We ran DFT (PBE) on GaP ((001) biaxial strain, ε∥ = -3%, ε⊥ = 0) and found that its wavenumber of the lowest-lying optical phonon at the Brillouin zone centre (negative if imaginary) is 369.5 cm⁻¹, its mean clamped-ion dielectric constant is 10.20 and its mean long-wavelength refractive index is 3.193. As measured, unstrained GaP (F-43m) has an electronic permittivity of 9.1 (optical dielectric constant) and a refractive index of 3.31.

When MgHg₂S₂Se (No. 119) is calculated with DFT (PBEsol), the wavenumber of the lowest-lying optical phonon at the Brillouin zone centre (negative if imaginary) is 19.00 cm⁻¹.

When Zn₂NI (No. 156) is calculated with PET-OMAD-S+D3(BJ) (machine-learned potential), the wavenumber of the lowest-lying optical phonon at the Brillouin zone centre (negative if imaginary) is 74.52 cm⁻¹.

We ran MACE-MPA-0 (machine-learned potential) on Li2MgNb2O7 (I4/mmm) and found that its wavenumber of the lowest-lying optical phonon at the Brillouin zone centre (negative if imaginary) is -230.8 cm⁻¹.